First-principles data

When Al(i)^{0} in Ga3Al4As6Sb in Imm2 (28-atom supercell, referenced to the pure elements) is calculated with r²SCAN, the E_form is 3.12 eV. When Zn(Cu)^{0} in Sc4Cu2ZnAl in R-3m (32-atom supercell, referenced to the pure elements) is calculated with GGA-PBEsol, the E_form is -0.32 eV. We ran optB88-vdW on v(S)^{0} (site 2 of 5) in Ta2W3S5Se5 in Cm (30-atom supercell, referenced to the pure elements) (remark: doubtful: it includes the strain energy of another functional's geometry) and found that its E_form is 3.35 eV. We ran vdW-DF3-opt1 on As(P)^{0} in CaNi4AsP2 in P4/mmm (32-atom supercell, referenced to the pure elements) (remark: doubtful: it includes the strain energy of another functional's geometry) and found that its E_form is 0.68 eV. We ran r²SCAN on v(Al)^{0} (site 1 of 4) in Rh2Ni5Al7 in P2/m (28-atom supercell, referenced to the pure elements) and found that its E_form is 2.76 eV. We ran r²SCAN on Y(Pd)^{0} in YPdAs2 in C2/m (32-atom supercell, referenced to the pure elements) (remark: doubtful: the cells may differ in a second way, such as a distortion that only some of them made, so their differences needn't come from the stated change) and found that its E_form is -1.25 eV. We ran r2SCAN+SOC on v(N)^{0} (next to 2 Ti and 4 Zr) in Zr3TiN4 in Cmmm (32-atom supercell, referenced to the pure elements) and found that its E_form is 3.20 eV. When a neutral Bi vacancy in Zr10Ga3Bi3 in P-62m (32-atom cell, from the pure elements) is calculated with GGA-PBEsol, the E_form is 3.23 eV.